Calculated properties

According to r²SCAN+U, Ba3CrO5 in I4/mcm, #140 has a Pugh's ratio B/G of 2.03, a longitudinal sound velocity of 4.72 km/s, a shear wave velocity of 2.57 km/s, a v_m of 2.87 km/s, a T_D of 331 K and a theoretical minimum κ_L of 0.82 W/m·K. At the r2SCAN level, SrIrPdGaSn in P4/nmm, #129 shows a Sn 5p contribution to N(E_F) in states per eV per Sn atom of 0.44. At the HSE06 level, Sr3Sc(BO3)3 in R-3, #148 shows a calculated band-gap energy of 6.67 eV. According to r²SCAN+rVV10, Ba2ZnSbN in P2_1/m, #11 has a shear modulus G of 25.2 GPa, a Young's modulus of elasticity of 63.8 GPa, a transverse contraction ratio of 0.26, a ρ of 5.59 g/cm3, an incompressibility K of 44.4 GPa and an elastic anisotropy index Aᵁ of 0.27. According to r2SCAN, Sc in P63/mmc has a mean Bader atomic volume of scandium of 24.6 Å^3. In the lab, ScN (Fm-3m) shows a band gap of 0.9 eV. According to GW (G₀W₀@r²SCAN), rock salt ScN in Fm-3m, #225 has a calculated band-gap energy of 1.09 eV. At the r²SCAN+rVV10 level, Na3PaCl7 in Cm shows a ΔE_hull of 36 meV/atom, a cohesive energy of 3.95 eV atom⁻¹, a ρ of 3.21 g/cm3 and a ΔH_f (incl. SOC) of -2.179 eV atom⁻¹. According to r2SCAN, FeCoP6 in C2/m, #12 has a logarithmic derivative of the magnetic moment with respect to volume of 2.32 and an incompressibility K of 146 GPa.